When V5O6 in C2/m, #12 is calculated with DFT-r2SCAN, the total magnetic moment per atom is 0.00 Bohr magnetons per atom.
When Cu2ZrRuO6 in Ibca, #73 is calculated with DFT-r2SCAN, the total magnetic moment per atom is 0.00 Bohr magnetons per atom.
We ran DFT-r2SCAN on Nb2V5Cu3 in Pmma, #51 and found that its total magnetic moment per atom is 0.00 Bohr magnetons per atom.
When Zr2CO2 in P21/m is calculated with r2SCAN+rVV10, the total magnetic moment per atom is 0.00 Bohr magnetons per atom.